BeZnGe2As4 (space group No. 82) by PBEsol (remark: without LO-TO splitting) → highest Γ-point phonon frequency 517 cm⁻¹
Sc2Ni6Si (space group No. 12) by PBEsol (remark: without LO-TO splitting) → highest Γ-point phonon frequency 479 cm⁻¹
Au3In5Sn (space group No. 44) by MACE-MPA-0 (machine-learned potential) (remark: without LO-TO splitting) → highest Γ-point phonon frequency 127 cm⁻¹
FeCo2Ni2 (space group No. 166) by MEAM (force field) (remark: without LO-TO splitting) → highest Γ-point phonon frequency 288 cm⁻¹
ordered HfS1.75Se0.25 (space group No. 8) by MACE-MPA-0+D3(BJ) (machine-learned potential) (remark: without LO-TO splitting) → highest Γ-point phonon frequency 330 cm⁻¹
MgCu3Zn2 (space group P63/mmc) by PBEsol (remark: without LO-TO splitting) → highest Γ-point phonon frequency 283 cm⁻¹
Pt7Ag2 (space group No. 162) by PBEsol (remark: without LO-TO splitting) → highest Γ-point phonon frequency 195 cm⁻¹
InAu2Sb (space group Pmmn) by PBEsol (remark: without LO-TO splitting) → highest Γ-point phonon frequency 176 cm⁻¹
Cu5Zn2Al (space group No. 139) by PBEsol (remark: without LO-TO splitting) → highest Γ-point phonon frequency 301 cm⁻¹
Ba2Ta2O7 (space group No. 12) by MACE-MPA-0 (machine-learned potential) (remark: without LO-TO splitting) → highest Γ-point phonon frequency 876 cm⁻¹
InGa4P4As (space group No. 160) by PBEsol (remark: without LO-TO splitting) → highest Γ-point phonon frequency 375 cm⁻¹
MgHfO3 (space group R-3) by PBEsol (remark: without LO-TO splitting) → highest Γ-point phonon frequency 660 cm⁻¹
TiMoSi (space group No. 62) by PET-OMAD-S (machine-learned potential) (remark: without LO-TO splitting) → highest Γ-point phonon frequency 454 cm⁻¹
AuAg2In (space group P-3m1) by PBEsol (remark: without LO-TO splitting) → highest Γ-point phonon frequency 168 cm⁻¹
Cd2Hg2SSe3 (space group P3m1) by MACE-MPA-0 (machine-learned potential) (remark: without LO-TO splitting) → highest Γ-point phonon frequency 242 cm⁻¹
WRu3Al2 (space group No. 123) by PBEsol (remark: without LO-TO splitting) → highest Γ-point phonon frequency 357 cm⁻¹